At the ωB97M-V//ωB97X-D3(BJ) level, the AlH(SH) + H⁺ + 2e⁻ channel in the electron ionization of gas-phase AlH2(SH) (remark: not checked against measurements) shows a thermodynamic threshold (T = 0 K) of 17.07 eV.

According to r²SCAN-D4//ωB97X-D3(BJ), the gas-phase dissociative ionization e⁻ + MoOCl → MoCl + O⁺ + 2 e⁻ (remark: not checked against measurements) has a thermodynamic threshold (T = 0 K) of 19.98 eV.

At the ωB97M-V//ωB97X-D3(BJ) level, the gas-phase dissociative electron attachment e⁻ + nPrCHO → nPr + HCO⁻ (parent molecule: butanal) (remark: not checked against measurements) shows a thermodynamic threshold (T = 0 K) of 3.19 eV.

According to B2GP-PLYP-D3(BJ)//ωB97X-D3(BJ), the ionizing electron–Co(OAc)2 collision in the gas phase that yields the Co(OAc) cation, a neutral OAc fragment and 2 free electrons (remark: not checked against measurements) has a thermodynamic threshold (T = 0 K) of 12.13 eV.

According to r²SCAN-D4//ωB97X-D3(BJ), the gas-phase dissociative ionization e⁻ + Sc(SiMe3)Cl2 → Sc(SiMe3)Cl + Cl⁺ + 2 e⁻ (remark: not checked against measurements) has a thermodynamic threshold (T = 0 K) of 18.31 eV.

According to ωB97M-V//ωB97X-D3(BJ), dissociative electron capture by gaseous IrO2Br to give IrOBr⁻ and atomic oxygen (remark: not checked against measurements; unsure, as CCSD(T) disagrees; a ground state's spin is unsure) has a thermodynamic threshold (T = 0 K) of 1.98 eV.

At the CCSD(T)//ωB97X-D3(BJ) level, the GeF2Br + F⁺ + 2e⁻ channel in the electron ionization of gas-phase GeF3Br (remark: not checked against measurements) shows a thermodynamic threshold (T = 0 K) of 22.64 eV.

At the B2GP-PLYP-D3(BJ)//ωB97X-D3(BJ) level, the gas-phase dissociative ionization e⁻ + HfI(NMe2)3 → HfI(NMe2)2 + NMe2⁺ + 2 e⁻ (remark: not checked against measurements; a ground state's spin is unsure; the ion is taken intact, though it has a lower isomer) shows a thermodynamic threshold (T = 0 K) of 13.20 eV.

According to r²SCAN-D4//ωB97X-D3(BJ), the gas-phase dissociative electron attachment e⁻ + AlCl2(hfac) → AlCl(hfac)⁻ + Cl (hfac: hexafluoroacetylacetonato) (remark: not checked against measurements; a ground state's spin is unsure) has a thermodynamic threshold (T = 0 K) of 2.50 eV.

According to r²SCAN-D4//ωB97X-D3(BJ), the gas-phase ion-pair formation e⁻ + Et2S2 → CH3CHSSCH2CH3⁺ + H⁻ + e⁻ (parent molecule: diethyl disulfide) (remark: not checked against measurements) has a thermodynamic threshold (T = 0 K) of 9.51 eV.

At the B2GP-PLYP-D3(BJ)//ωB97X-D3(BJ) level, the gas-phase dissociative electron attachment e⁻ + AlMe(OH2) → Al(OH2) + CH3⁻ (remark: not checked against measurements; a structure keeps a stray imaginary mode) shows a thermodynamic threshold (T = 0 K) of 2.98 eV.

At the PBE0-D3(BJ)//ωB97X-D3(BJ) level, the gas-phase dissociative ionization e⁻ + hfac → CF3C(O)CHCO⁺ + CF3 + 2 e⁻ (parent molecule: the neutral radical of the hexafluoroacetylacetonato ligand) (remark: not checked against measurements) shows a thermodynamic threshold (T = 0 K) of 11.14 eV.

At the B2GP-PLYP-D3(BJ)//ωB97X-D3(BJ) level, the gas-phase dissociative electron attachment e⁻ + GaMe(SH) → Ga(SH) + CH3⁻ (remark: not checked against measurements) shows a thermodynamic threshold (T = 0 K) of 1.17 eV.

At the ωB97M-V//ωB97X-D3(BJ) level, the gas-phase dissociative electron attachment e⁻ + InMe(NHtBu) → In(NHtBu) + CH3⁻ (remark: not checked against measurements) shows a thermodynamic threshold (T = 0 K) of 0.77 eV.

At the PBE0-D3(BJ)//ωB97X-D3(BJ) level, the gas-phase ion-pair formation e⁻ + GaHMeCl → GaHMe⁺ + Cl⁻ + e⁻ (remark: not checked against measurements) shows a thermodynamic threshold (T = 0 K) of 7.51 eV.

According to B2GP-PLYP-D3(BJ)//ωB97X-D3(BJ), dissociative electron capture by gaseous IrClBr to give IrCl⁻ and atomic bromine (remark: not checked against measurements; a ground state's spin is unsure) has a thermodynamic threshold (T = 0 K) of 1.55 eV.